First-principles data

gaseous [NiI2]2 / ωB97M(2)//PBE0-D3(BJ) (remark: a ground state's spin is unsure) / energy of the quintet relative to the singlet: 20.3 kJ/mol
the gas-phase dissociation MoCl3(PMe3)⁻ → MoCl2(PMe3)⁻ + Cl / ωB97M-V//ωB97X-D3(BJ) (remark: not checked against measurements; a ground state's spin is unsure) / reaction energy for dissociation at 0 K: 4.98 eV
amorphous SiC:H with a hydrogen content of 42 at.% (simulation cell Si₄₀C₄₄H₆₀), reaction Si-H + H2 → Si-H + H2 of one molecule with one Si-H bond, r(Si–H) = 1.47 Å, one bond selected for low ETS, attacked Si CN = 1 (H) + 3 (C), leaving H CN = 1 (Si) / rev-vdW-DF2 on r2SCAN+rVV10 geometries (remark: not checked against measurements; the glass is a bond-switching model) / E(pre-reaction complex) − E(empty glass) − E(free molecule): 0.02 eV
MoP in No. 187, free-standing (112̄0) nanofilm (thickness 0.49 nm), 3 monolayers / r2SCAN meta-GGA / electronic density of states at the Fermi energy, N(EF): 0.328 states/(eV atom)
conversion of adsorbed CH₃CH₂OH and adsorbed fluorine into adsorbed CH₃CH₂O and adsorbed HF on Ir(111) / harmonic transition-state theory on r2SCAN+rVV10//rev-vdW-DF2 (remark: the same calculation in rev-vdW-DF2 missed its lab check on barriers) / log10(k_rev/s⁻¹) at 300 °C, per site at unit coverages: 12.6
B4 OZn, Cu incorporated on the Zn sublattice, charge 0, spin 1/2, about Cs symmetry, nucleus: Cu with 4 O at 1.89 to 2.01 Å, part of the defect and with the most spin / HSE06 hybrid DFT (remark: its structure isn't quite that of the measured centre) / net unpaired spin inside the atomic Voronoi polyhedron: 0.811 electrons / l = 0 projected spin population in the atom's PAW sphere: 0.007 electrons / p-orbital spin population in the atom's PAW sphere: 0.009 electrons / d contribution to the site's PAW-sphere spin magnetisation: 0.780 electrons
AlN(0001), with NH2 on three in four of the top Al atoms and NH3 on the rest, reaction N-H* + Mo(NtBu)2(NMe2)2 → N-Mo(NtBu)2(NMe2)* + HNMe2 (Mo(NtBu)2(NMe2)2 = bis(tert-butylimido)bis(dimethylamido)molybdenum), 1.00 nm² cell / optB88-vdW//r2SCAN+rVV10 (remark: not checked against measurements; the polar slab has an unscreened field) / ΔEr for non-interacting reactants going to non-interacting products: -0.76 eV
S-substitutional P in freestanding ML 2H-MoS₂ / r2SCAN+rVV10 (remark: not checked against measurements) / formation energy when neutral (from black P and α-S): 2.07 eV
SrTiO₃ perovskite with 2 H_i and 1 V_Sr per 8 f.u., most stable configuration found, stress-free, Pm symmetry / HSE06 on r2SCAN+rVV10 geometries (remark: not checked against measurements) / computed band-gap energy: 3.58 eV
bilayer of α-In2Se3-type Ga2S3 (fourfold side down) in AbBcA CaAbC stacking, registry given bottom first, anions in caps / optB86b-vdW (remark: not checked against measurements) / VBM energy with the top-side vacuum level set to zero: -6.928 eV / vacuum-aligned CBM (top-side vacuum reference): -6.576 eV
cubic BN, Sb incorporated on the B sublattice, net charge: +1, unpaired electrons: 1 / GGA-PBEsol (remark: from a small supercell, whose images affect the defect strongly) / on-site IFC of Sb (softest axis): 35.1 eV/Å² / on-site force constant of Sb along the intermediate principal axis: 48.1 eV/Å² / largest eigenvalue of the on-site force-constant matrix of Sb: 48.1 eV/Å²
the reaction Ru(acac)2(CO)2* + H* → Ru(acac)(CO)2* + Hacac* on Ru(10-15), Hacac: acetylacetone (enol), acac: acetylacetonate / RPBE//rev-vdW-DF2 (remark: a lower path, on which other bonds change too, may exist; only an estimate, as no saddle converged) / activation barrier from reactants adsorbed at infinite separation: 0.61 eV